First-principles data

With GGA-PBEsol, we obtain for tetragonal MgYGe [#139] a formation energy of -0.72 eV atom⁻¹. With HSE, we obtain for trigonal Co₂Ga₂Sn [#164] a formation energy of 0.09 eV atom⁻¹.